DFT results

Within LAK on r²SCAN geometries, InP (F-43m) with Al replacing 1.56% of the In atoms (3.1×10²⁰ cm⁻³) (periodic array of neutral dopants, at the undoped r2SCAN+rVV10 lattice, no spin-orbit coupling) (remark: the same calculation in HSE06 missed its lab check) is found to have a calculated change in the gap between the host-like VBM and CBM on doping of 0.011 eV.
InGaZnO4:Y (R3m, 11.1% substitution on the Zn site, [Y] = 1.4×10²¹ cm⁻³) (crystal with Ga and Zn in separate layers, periodic array of neutral dopants, at the undoped r2SCAN lattice, no spin-orbit coupling) was studied in TASK on r²SCAN geometries (remark: the same calculation in HSE06 missed its lab check), where its calculated change in the gap between the host-like VBM and CBM on doping equals 0.161 eV.
AlAs (F-43m) with C replacing 3.12% of the As atoms (6.8×10²⁰ cm⁻³) (periodic array of neutral dopants, at the undoped r2SCAN lattice, no spin-orbit coupling) was studied in HSE06 on r²SCAN geometries (remark: this method missed its lab check), where its calculated change in the gap between the host-like VBM and CBM on doping equals -0.053 eV.
β-Ga2O3 (C2/m) with 8.33% V occupancy of the Ga sublattice (N_V = 3.2×10²¹ cm⁻³) (periodic array of neutral dopants, site beside 6 O, at the undoped r2SCAN lattice, no spin-orbit coupling) was studied in DFT (r2SCAN) (remark: not checked against measurements; other states lie between the host-like edges), where its calculated change in the gap between the host-like VBM and CBM on doping equals 0.258 eV.
Within DFT (r2SCAN), zinc-blende SiC (3C, F-43m) with 6.25% Ti substitution on the Si sublattice (3.0×10²¹ dopants/cm³) (periodic array of neutral dopants, at the undoped r2SCAN lattice, no spin-orbit coupling) (remark: the same calculation in HSE06 missed its lab check) is found to have a calculated change in the gap between the host-like VBM and CBM on doping of 0.234 eV.
Within DFT (r2SCAN), substitutionally Te-doped InAlP2 (P-4m2, 1.56% of P sites, 3.4×10²⁰ cm⁻³) (ordered alloy, periodic array of neutral dopants, at the undoped r2SCAN lattice, no spin-orbit coupling) (remark: the same calculation in HSE06 missed its lab check) is found to have a calculated change in the gap between the host-like VBM and CBM on doping of -0.021 eV.
Within TASK on r²SCAN geometries, AlP (F-43m) with C replacing 3.12% of the Al atoms (7.6×10²⁰ cm⁻³) (periodic array of neutral dopants, at the undoped r2SCAN lattice, no spin-orbit coupling) (remark: not checked against measurements; other states lie between the host-like edges) is found to have a calculated change in the gap between the host-like VBM and CBM on doping of -0.046 eV.
Within TASK on r²SCAN geometries, α-Ga2O3 (R-3c) doped with Ta on 1.56% of the Ga sites (6.5×10²⁰ cm⁻³) (periodic array of neutral dopants, at the undoped r2SCAN lattice, site symmetry 1, no spin-orbit coupling) (remark: the same calculation in HSE06 missed its lab check; another form is close in energy, and other methods may prefer it; dopant states pin the Fermi level, so the carrier count is an estimate) is found to have a calculated change in the gap between the host-like VBM and CBM on doping of 0.036 eV.